{"compound": "NaLi3F4", "space_group": "Pm-3m", "method": "PET-OMAD-S (machine-learned potential)", "energy of mixing ΔE_mix (reference states: LiF and NaF, both in space group Fm3̄m) [meV/atom]": 76.15}
{"compound": "orthorhombic Na₂LiF₃", "space_group": "Immm", "method": "PET-MAD-S 1.6+D3(BJ) (machine-learned potential)", "remark": "doubtful: the cell and its end members may not have kept one structure", "energy of mixing ΔE_mix (reference states: LiF and NaF, both in space group Fm3̄m) [meV/atom]": 44.41}